DFT results

C₄H₆N₆O₃ in C2/c, monoclinic, (001) in-plane biaxial strain of -2.4%
functional: HISS
calculated band gap: 3.71 eV

NiAs-type BaO in P63/mmc
functional: WC
volume: 20.2 Å³/atom